AuSbSe3 (C2/m) by r2SCAN+rVV10 => K/G 2.03, vl 2.55 km/s, transverse speed of sound 1.39 km/s, Debye-averaged speed of sound 1.55 km/s, θ_Debye 154 K, κph,min 0.33 W m-1 K-1
Rb2Cu2TiS4 (P42/mcm) by DFT-r2SCAN => K/G 1.67, vl 4.18 km/s, transverse speed of sound 2.41 km/s, Debye-averaged speed of sound 2.68 km/s, θ_Debye 280 K, κph,min 0.62 W m-1 K-1
BaSr8As6 (barium strontium arsenide) (R-3) by r2SCAN+rVV10 => K/G 2.06, vl 3.19 km/s, transverse speed of sound 1.73 km/s, Debye-averaged speed of sound 1.93 km/s, θ_Debye 179 K, κph,min 0.36 W m-1 K-1
SrFeTi(PO4)3 (R3c) by r2SCAN+U => K/G 2.43, vl 7.56 km/s, transverse speed of sound 3.89 km/s, Debye-averaged speed of sound 4.36 km/s, θ_Debye 550 K, κph,min 1.5 W m-1 K-1
SbOSe (C2) by r2SCAN+rVV10 => K/G 1.72, vl 2.66 km/s, transverse speed of sound 1.52 km/s, Debye-averaged speed of sound 1.69 km/s, θ_Debye 182 K, κph,min 0.41 W m-1 K-1
Y6Bi2AsTe3 (C2/m) by r2SCAN+rVV10 (remark: metallic, and in good metals electrons carry most of the heat) => K/G 1.67, vl 4.16 km/s, transverse speed of sound 2.40 km/s, Debye-averaged speed of sound 2.66 km/s, θ_Debye 258 K, κph,min 0.53 W m-1 K-1
Fe-Rh-Pd-Pt compound FeRhPd2Pt2 (Pmc21) by DFT-r2SCAN (remark: metallic, and in good metals electrons carry most of the heat) => K/G 2.53, vl 4.82 km/s, transverse speed of sound 2.45 km/s, Debye-averaged speed of sound 2.75 km/s, θ_Debye 336 K, κph,min 0.91 W m-1 K-1
Sr3LaMn2O8 (strontium lanthanum manganese oxide) (Amm2) by r2SCAN+U (remark: metallic, and in good metals electrons carry most of the heat) => K/G 1.82, vl 6.53 km/s, transverse speed of sound 3.68 km/s, Debye-averaged speed of sound 4.09 km/s, θ_Debye 515 K, κph,min 1.4 W m-1 K-1
Sc-Zn-Ga compound Sc2Zn16Ga (R3m) by DFT-r2SCAN (remark: metallic, and in good metals electrons carry most of the heat) => K/G 1.62, vl 5.02 km/s, transverse speed of sound 2.92 km/s, Debye-averaged speed of sound 3.24 km/s, θ_Debye 392 K, κph,min 0.99 W m-1 K-1
Ba2YTaS6 (barium yttrium tantalum sulfide) (Fm-3m) by r2SCAN+rVV10 => K/G 2.06, vl 5.07 km/s, transverse speed of sound 2.75 km/s, Debye-averaged speed of sound 3.07 km/s, θ_Debye 311 K, κph,min 0.68 W m-1 K-1
Y-Zr-Ni compound Y2Zr3Ni2 (C2/m) by DFT-r2SCAN (remark: metallic, and in good metals electrons carry most of the heat) => K/G 2.54, vl 4.35 km/s, transverse speed of sound 2.21 km/s, Debye-averaged speed of sound 2.47 km/s, θ_Debye 264 K, κph,min 0.62 W m-1 K-1
MgCrVS4 (magnesium chromium vanadium sulfide) (Imma) by DFT-r2SCAN => K/G 3.38, vl 6.14 km/s, transverse speed of sound 2.83 km/s, Debye-averaged speed of sound 3.19 km/s, θ_Debye 355 K, κph,min 0.92 W m-1 K-1
orthorhombic GeS2 (Fdd2) by r2SCAN+rVV10 => K/G 1.58, vl 3.77 km/s, transverse speed of sound 2.21 km/s, Debye-averaged speed of sound 2.45 km/s, θ_Debye 248 K, κph,min 0.53 W m-1 K-1; vs experimental value: GeS2 (amorphous): Debye temperature 170 K (low-temperature limit)
beta-Mg3As2 (P-3m1) by DFT-r2SCAN => K/G 2.22, vl 5.18 km/s, transverse speed of sound 2.75 km/s, Debye-averaged speed of sound 3.07 km/s, θ_Debye 330 K, κph,min 0.78 W m-1 K-1
Ni2Al2Si (P-3m1) by DFT-r2SCAN (remark: metallic, and in good metals electrons carry most of the heat) => K/G 1.57, vl 7.68 km/s, transverse speed of sound 4.51 km/s, Debye-averaged speed of sound 4.99 km/s, θ_Debye 634 K, κph,min 1.7 W m-1 K-1
CrMnCoSi (F-43m) by DFT-r2SCAN (remark: metallic, and in good metals electrons carry most of the heat) => K/G 1.56, vl 6.50 km/s, transverse speed of sound 3.82 km/s, Debye-averaged speed of sound 4.23 km/s, θ_Debye 564 K, κph,min 1.6 W m-1 K-1
CaCr6Ge6 (Amm2) by DFT-r2SCAN (remark: metallic, and in good metals electrons carry most of the heat) => K/G 1.09, vl 5.48 km/s, transverse speed of sound 3.52 km/s, Debye-averaged speed of sound 3.86 km/s, θ_Debye 456 K, κph,min 1.1 W m-1 K-1
Sc-Rh-Zn-Ga compound Sc4RhZn2Ga (R-3m) by DFT-r2SCAN (remark: metallic, and in good metals electrons carry most of the heat) => K/G 2.01, vl 5.37 km/s, transverse speed of sound 2.94 km/s, Debye-averaged speed of sound 3.28 km/s, θ_Debye 372 K, κph,min 0.91 W m-1 K-1
BaMgCuAs2 (I-4m2) by DFT-r2SCAN (remark: metallic, and in good metals electrons carry most of the heat) => K/G 2.21, vl 3.92 km/s, transverse speed of sound 2.08 km/s, Debye-averaged speed of sound 2.33 km/s, θ_Debye 244 K, κph,min 0.56 W m-1 K-1
Ba4AgCuO6 (barium silver copper oxide) (Cmcm) by DFT-r2SCAN => K/G 2.19, vl 4.53 km/s, transverse speed of sound 2.41 km/s, Debye-averaged speed of sound 2.70 km/s, θ_Debye 308 K, κph,min 0.77 W m-1 K-1
MgIr4B4 (P42/n) by DFT-r2SCAN (remark: metallic, and in good metals electrons carry most of the heat) => K/G 3.57, vl 5.07 km/s, transverse speed of sound 2.29 km/s, Debye-averaged speed of sound 2.58 km/s, θ_Debye 331 K, κph,min 0.99 W m-1 K-1
Ti-V-Ir compound TiVIr6 (P4/mmm) by DFT-r2SCAN (remark: metallic, and in good metals electrons carry most of the heat) => K/G 1.57, vl 5.79 km/s, transverse speed of sound 3.40 km/s, Debye-averaged speed of sound 3.77 km/s, θ_Debye 465 K, κph,min 1.2 W m-1 K-1
VCuGaAl (Pmmm) by DFT-r2SCAN (remark: metallic, and in good metals electrons carry most of the heat) => K/G 1.64, vl 6.41 km/s, transverse speed of sound 3.72 km/s, Debye-averaged speed of sound 4.13 km/s, θ_Debye 518 K, κph,min 1.4 W m-1 K-1
TaMo2Te6 (tantalum molybdenum telluride) (C2/m) by r2SCAN+rVV10 (remark: metallic, and in good metals electrons carry most of the heat) => K/G 1.76, vl 2.81 km/s, transverse speed of sound 1.60 km/s, Debye-averaged speed of sound 1.78 km/s, θ_Debye 178 K, κph,min 0.38 W m-1 K-1
ordered Ga1.5Al0.5O3 (R-3) by DFT-r2SCAN => K/G 2.10, vl 8.16 km/s, transverse speed of sound 4.41 km/s, Debye-averaged speed of sound 4.92 km/s, θ_Debye 695 K, κph,min 2.1 W m-1 K-1
Fe3Ge (iron germanide) (Pm-3n) by DFT-r2SCAN (remark: metallic, and in good metals electrons carry most of the heat) => K/G 2.33, vl 5.64 km/s, transverse speed of sound 2.94 km/s, Debye-averaged speed of sound 3.29 km/s, θ_Debye 423 K, κph,min 1.2 W m-1 K-1
Zr-Fe-Rh-Zn compound ZrFeRh4Zn2 (P4/mmm) by DFT-r2SCAN (remark: metallic, and in good metals electrons carry most of the heat) => K/G 2.29, vl 5.60 km/s, transverse speed of sound 2.94 km/s, Debye-averaged speed of sound 3.29 km/s, θ_Debye 404 K, κph,min 1.1 W m-1 K-1
Dy2FeC4 (dysprosium iron carbide) (Ibam) by DFT-r2SCAN (remark: metallic, and in good metals electrons carry most of the heat) => K/G 2.20, vl 5.60 km/s, transverse speed of sound 2.98 km/s, Debye-averaged speed of sound 3.33 km/s, θ_Debye 424 K, κph,min 1.2 W m-1 K-1
La2MgSnN (lanthanum magnesium tin nitride) (P4/mmm) by DFT-r2SCAN (remark: metallic, and in good metals electrons carry most of the heat) => K/G 1.60, vl 4.75 km/s, transverse speed of sound 2.78 km/s, Debye-averaged speed of sound 3.08 km/s, θ_Debye 318 K, κph,min 0.69 W m-1 K-1
NiCr(PO4)2 (P21/m) by r2SCAN+U => K/G 0.98, vl 5.96 km/s, transverse speed of sound 3.92 km/s, Debye-averaged speed of sound 4.30 km/s, θ_Debye 576 K, κph,min 1.6 W m-1 K-1
Y-Mg-Pd-Zn compound YMg2Pd4Zn (R-3m) by DFT-r2SCAN (remark: metallic, and in good metals electrons carry most of the heat) => K/G 5.82, vl 4.01 km/s, transverse speed of sound 1.50 km/s, Debye-averaged speed of sound 1.70 km/s, θ_Debye 197 K, κph,min 0.59 W m-1 K-1
RbAl(NH2)4 (P4/n) by r2SCAN+rVV10 => K/G 1.50, vl 4.09 km/s, transverse speed of sound 2.43 km/s, Debye-averaged speed of sound 2.69 km/s, θ_Debye 378 K, κph,min 1.1 W m-1 K-1